crystal & symmetry & case & functional & remark & result \\
\hline
perovskite cell of 8 BaTiO$_{3}$ units with co-substitution of 4 Ba by La and 4 Ti by Ga & - & single SQS cell, no applied stress, Cc space group & HSE06 on r2SCAN+rVV10 geometries & not checked against measurements & computed band gap 4.03 eV \\
V_O near the a-La$_{2}$O$_{3}$/a-SiO$_{2}$ interface & - & 1.6 Å from interface 1 in a-SiO$_{2}$, coordinated by 2 Si, E$_{F}$ at the a-La$_{2}$O$_{3}$ VBM, chemical potential referenced to O$_{2}$ molecules & HSE06 & one site in one model; not checked against measurements & formation energy (charge 0) 5.51 eV \\
clean Rh(111) & - & gain peak (mostly the antisymmetric C-H stretch of CH3 bonded to C; the higher in wavenumber of 2 such) in the infrared difference spectrum (after less before, reacting groups only, field normal to the surface, 20 cm-1 line width) of the step ZnEt2 → ZnEt* + Et*, 1.0 nm² surface cell & r2SCAN+rVV10 & such values missed their lab check in r2SCAN+rVV10; the product may have lower forms & harmonic wavenumber 3035 cm-1 \\
NH$_{2}$/NH-terminated β-Si$_{3}$N$_{4}$(0001) (6.0 NH$_{2}$ nm⁻², 6.0 NH nm⁻²) & - & band of the N-H stretch of hydrogen-bonded NH2 bonded to Hf and Si (one mode per cell) at the reacting site after the step N-H* + HfBr4 → N-HfBr3* + HBr, 1.5 nm² surface cell & PBEsol & not checked against measurements; the product may have lower forms & infrared intensity (per cell, field normal to the surface) 21 km/mol \\
alpha-Al2O3 & R-3c & interstitial Rh, charge +1, spin 1, about S6 symmetry, nucleus: Al with 6 O at 1.83 to 2.06 Å, 2.84 Å from the atom with the most spin, mean of 6 alike & DD-PBE0 on HSE06 geometries & the isotropic part lacks core polarization & isotropic ²⁷Al hyperfine coupling a -1.64 MHz; axial ²⁷Al hyperfine coupling b (A∥ = a + 2b) 0.68 MHz \\
Si-H bond oxidation by HO$_{2}$⁻ in water (Si cluster model Si(SiH$_{3}$)$_{3}$-H) & - & multistep oxidation in 1 M etchant with 2 extra explicit solvent waters & ωB97M-V/SMD//B3LYP-D4 & this method missed its lab check & Gibbs energy of the reactant complex relative to the separated reactants (25 °C) 28.6 kJ/mol; Gibbs energy of the first transition state relative to the separated reactants (Si-O forms, 25 °C) 33.4 kJ/mol; Gibbs energy of the intermediate relative to the separated reactants (adduct, 25 °C) 28.4 kJ/mol; Gibbs energy of the product complex relative to the separated reactants (25 °C) -403.2 kJ/mol \\
gaseous Pd(acac) & - & name: (acetylacetonato)palladium & G0W0@ωB97X-D3(BJ)//ωB97X-D3(BJ) & not checked against measurements & binding energy of occupied level 1 (counted from the highest, with levels of like energy grouped) 8.2 eV; binding energy of occupied level 2 (counted from the highest, with levels of like energy grouped) 8.3 eV; binding energy of occupied level 3 (counted from the highest, with levels of like energy grouped) 8.7 eV; binding energy of occupied level 4 (counted from the highest, with levels of like energy grouped) 9.1 eV; binding energy of occupied level 5 (counted from the highest, with levels of like energy grouped) 9.4 eV; binding energy of occupied level 6 (counted from the highest, with levels of like energy grouped) 9.5 eV \\
cubic Sc$_{2}$O$_{3}$ & Ia$\bar{3}$ & Ti$_{\mathrm{i}}$, chemical potentials referenced to the elemental phases & HSE06 & a lower state may be missing; a hybrid suits this metal reservoir poorly; not checked against measurements & formation energy with Fermi level in mid gap 0.04 eV; most stable charge with Fermi level in mid gap 3 e; formation energy with Fermi level at valence band top (charge +4) -11.01 eV; formation energy with Fermi level at valence band top (charge +3) -8.53 eV; formation energy with Fermi level at valence band top (charge +2) -5.40 eV; formation energy with Fermi level at valence band top (charge +1) -1.09 eV \\
zinc-blende GaAs & F$\bar{4}$3m & nearest-neighbor O$_{\mathrm{As}}$–Si$_{\mathrm{Ga}}$ pair, charge +1, spin 1/2, about C1 symmetry, nucleus: As with 4 Ga at 2.44 to 2.46 Å, 2.46 Å from the atom with the most spin & DD-PBE0 on HSE06 geometries & this charge is never the stable one; the isotropic part lacks core polarization & isotropic ⁷⁵As hyperfine coupling a 69.3 MHz; axial ⁷⁵As hyperfine coupling b (A∥ = a + 2b) 15.4 MHz \\
a-InGaZnO$_{4}$ (6.9 OH/nm²) & - & band of the bend of OH bonded to Ga (mixed with the bend of OH bonded to two Zn; one mode per cell) at the reacting site after the step O-H* + O-ZnEt* → (O)2Zn* + C2H6 (earlier: ZnEt2 binds at O-H and loses Et as C2H6), 1.2 nm² surface cell & PBEsol & not checked against measurements; one small patch, and a learned potential made the glass; the product may have lower forms & infrared intensity (per cell, field normal to the surface) 5.8 km/mol \\
O3 adsorbed on GaN(10-10), with one OH on each top Ga and one H on each top N & - & coverage 1.01 per nm², intact & ωB97M-V//r2SCAN+rVV10 & not checked against measurements & adsorption energy (negative if bound) -0.35 eV \\
(110)-oriented Si with H surface termination & - & band of the Si-H stretch of SiH bonded to Ge and two Si (one mode per cell) at the reacting site after the step H* + H* → H2(g) (at two bonded surface atoms (Si-H and Ge-H)), 1.3 nm² surface cell & r2SCAN+rVV10 & not checked against measurements; the product may have lower forms & infrared intensity (per cell, field normal to the surface) 10 km/mol \\